DFT results

1. VNO₂F₆ in #65, at 3 GPa: r2SCAN+D3(BJ) (remark: without LO-TO splitting) maximum zone-center phonon frequency (no LO-TO splitting) 2461 cm-1
2. CaPdTe in #216: PET-OMat-S (machine-learned potential) average volume per atom 25.0 Å³/atom
3. CdBe₄S₂Se₃ in #44, under uniaxial strain of -1.5% in the [010] direction: DFT-LDA strain energy 1.594 meV/atom, uniaxial stress (+ tensile, − compressive) -1.908 GPa
4. AlRhH₆ in #166: DFT (PBEsol) average volume per atom 6.6 Å³/atom
5. VCoGe in #194: HSE06 hybrid DFT (remark: doubtful: the average over energy may be far from the value at the Fermi level itself, and can even change the other way) density of states N(E) averaged over approximately EF ± 0.2 eV 0.721 states/eV per atom
6. Zn₄RhNi in #139: AM05 density of states N(E) averaged over approximately EF ± 0.2 eV 0.361 states/eV per atom
7. Ag₃Te₂ in #99: r2SCAN meta-GGA average volume per atom 25.1 Å³/atom
8. Nb₂MoO₈ in #8: r2SCAN meta-GGA crystal density 4.408 g/cm^3, mean NN distance 1.833 angstrom, a-axis length 20.45 angstrom, unit-cell parameter b 3.776 angstrom, lattice parameter c 3.998 angstrom, β angle of the conventional unit cell 90.45 deg